Calculations on orthorhombic Be4GaSbTe4 (Imm2, orthorhombic) with r2SCAN+rVV10 yield a magnetic moment of 0.00 μB per atom.
Calculations on the (110) surface of ZnAl2Te4 (I-4) with r2SCAN+rVV10 yield a VBM depth below vacuum (semi-local functional) of 5.92 eV and an electron affinity (semilocal DFT) of 4.02 eV.
With VASP (PBEsol with hybrid band edges), we obtain for Si grown at 1000 °C and doped with Ga to 10^18.9 cm⁻³ a log₁₀(p/cm⁻³) of 18.90 and a log10 of the compensating charge concentration in cm⁻³ of 12.84.
With r²SCAN, we obtain for cubic Sc3PbO(110) surface (Pm-3m, cubic) an E_vac − E_F of 3.30 eV.
With HSE06+D3, we obtain for trigonal Pb2BeO3 (P321, trigonal) a formation energy per atom of -1.54 eV per atom.
With r²SCAN, we obtain for orthorhombic Zr2GeSb3 (Pmc21, orthorhombic) a cell volume per atom of 22.7 A^3/atom.
Calculations on 4H-SiC, doped with 10^19.95 cm⁻³ Al, grown at 2200 °C with anion share 1 and 10^−1 bar of hydrogen with VASP (PBEsol) (remark: hydrogen from H2 or its compound with the anion, whichever gives it the lower chemical potential) yield a log₁₀(p/cm⁻³) of 19.32, an acceptor level E_A of 0.160 eV and a dopant supersaturation of -0.736 eV.
Calculations on hexagonal TlAs4O6Br(0001) surface (P6/mmm, hexagonal) with HSE06, with the vacuum from r2SCAN+rVV10 yield an E_vac − E_VBM (HSE06) of 6.87 eV and a HSE06 electron affinity of the most stable surface of 2.55 eV.
Calculations on tetragonal PtIn2(100) surface (I4/mcm, tetragonal) with GGA-PBE yield an E_surf of 0.70 J m⁻².
Calculations on hexagonal TbTh2Al6 (P6/mmm, hexagonal) with r²SCAN yield a cell volume per atom of 22.4 A^3/atom.
With our DFT code (PBEsol), we obtain for Si: the Si(001) surface with 2 N and 2 H added, structure bec6ad a total energy change from the initial state of -0.27 eV.
With r²SCAN, we obtain for Pb8O5(AsO4)2 (C2/m) a calculated band-gap energy of 2.60 eV.
With r2SCAN+D4, we obtain for Li4TeCl2 (Fddd) a formation energy per atom of -1.64 eV per atom.
With r²SCAN, we obtain for hexagonal CuBe2O2F (P63/mmc, hexagonal) an incompressibility of 172 GPa.
With RPBE, we obtain for hexagonal YNiIn(11-21) surface (P-62m, hexagonal) (remark: on the YNi side of (11−21), nearest to Ni and Y) an activation barrier E_a for dissociating gaseous N2 on the surface, calculated with the RPBE functional of 0.50 eV.
With PBE+U, we obtain for Ag(100)|MgO|NiO at −1.4% strain a surface work function of 3.70 eV, an energy of ordering of 68.5 meV, a thickness-integrated film stress of -2.65 N/m and an interface separation work (W_sep) of 0.313 J m⁻².